Simulation summary

## bare α-Al2O3(0001), Si atom (in C3H9Si; bonded to 3 C, and to O of the surface) of the adsorbed product of the step SiMe3(NMe2) → SiMe3* + NMe2*, coverage 0.73 per nm²
r2SCAN+rVV10 results
remark: the product may have lower forms
d(Si–C): 1.86 Å
silicon–oxygen bond distance to the surface: 1.77 Å
height above the topmost non-hydrogen atom of the adsorbate-free surface: 1.8 Å

## Si-face 4H-SiC(0001) with 1 ML of H in on-top sites, surface Si atom (bonded to 3 C, and to Si of the adsorbate; 0.1 Å above the adsorbate-free surface's top heavy atom) beside the adsorbed product of the step Si-H* + SiMe3(NMe2) → Si-SiMe3* + HNMe2, coverage = 1.02/nm2
r2SCAN+rVV10 results
remark: the product may have lower forms
d(Si–C): 1.91 Å
Si–Si bond distance to the adsorbed species: 2.49 Å

## hydroxylated m-HfO2(-111) with terminal and bridging OH coverages of 2.3 and 2.3 nm⁻², Si atom (in C3H7Cl2Si; bonded to C and 2 Cl, and to O of the surface) of reacted Si(nPr)Cl3 (split into C3H7Cl2Si (on Hf and O) and Cl (on Hf)), coverage = 0.76/nm2
r2SCAN+rVV10 results
remark: other products may be lower
d(Si–C): 1.84 Å
minimum Si–Cl bond length: 2.08 Å
Si-Cl bond length (max): 2.12 Å
silicon–oxygen bond distance to the surface: 1.58 Å
height above the topmost non-hydrogen atom of the adsorbate-free surface: 1.4 Å